Q: What does r2SCAN ΔSCF on r2SCAN+rVV10 geometries give for a surface Pt atom (bonded to H and 9 Pt; level with the adsorbate-free surface's top heavy atom; one of 5 alike) beside reacted AsH3 (split into As (on Pt) and 3 × H (on Pt)) on bare Pt(111) (coverage 0.94 per nm²) (remark: its lab check passed, but had no case like this; other products may be lower)?
A: The EB(Pt 4f7/2) (EF = 0, calibrated to one experimental line) is 70.92 eV, the XPS chemical shift of Pt 4f7/2 from the substrate component is -0.14 eV, the Pt 4f7/2 CLS in the initial-state approximation, relative to the substrate peak is -0.34 eV and the core-hole screening contribution to the Pt 4f7/2 BE shift relative to the substrate signal is 0.20 eV.